{"formula": "Ba3SiCl2", "sg": "Immm", "xc": "PET-OMAD-S+D3(BJ) (machine-learned potential)", "lowest zone-centre optic mode frequency (negative when imaginary) [cm^-1]": 60.62}
{"formula": "TiTaNb2Co8", "sg": "P-4m2, no. 115", "case": "W replacing Nb (W(Nb)), substituted fraction x = 1/4", "xc": "PBEsol", "a [Å]": 4.673, "cell length c [Å]": 6.612, "average bond length at the dopant site (16 nearest neighbors) [Å]": 2.751, "change in average atomic volume [%]": -0.622}
{"formula": "ScZrRuCo", "sg": "P4mm, no. 99", "case": "(110) surface, thickness t = 9.0 Å", "xc": "r2SCAN", "remark": "doubtful", "largest on-site spin moment [Bohr magnetons]": 1.215}
{"formula": "MnCo2Ga4", "sg": "P4/mmm, no. 123", "case": "neutral B interstitial defect (B(i)), supercell size: 28 atoms", "xc": "SOGGA11", "DOS within ~0.4 eV of EF [states/eV per atom]": 0.647, "spin polarization P close to the Fermi level [%]": -3.68, "largest on-site spin moment [Bohr magnetons]": 1.987}